| formula | symmetry | method | density of states within about 0.4 eV of the Fermi level [states/eV per atom] | spin polarisation near the Fermi level [%] | largest spin moment on one atom [μB] |
|---|---|---|---|---|---|
| Co₄IrRh₂ | C2/m | GGA-PBEsol | 1.421 | -16.76 | 1.685 |